Calculated properties

compound, system, functional, remark, "zero-point term in the energy of reaction, referenced to the separated reactants [eV]"
(2×1)-reconstructed Si(100) surface with each dimer atom capped by a single H, "etch step H2O2(g) → H2O (near the surface, with no covalent bond to it) + O (on the site's neighbour Si and a further Si), with the surface's Si-Si parted (the first reaction of H2O2 near the Si-Si back bond of (*Si)2(*SiH)SiH; biaxially strained by -2%), 1.14 nm² supercell", r2SCAN+rVV10, a structure isn't fully relaxed, -0.02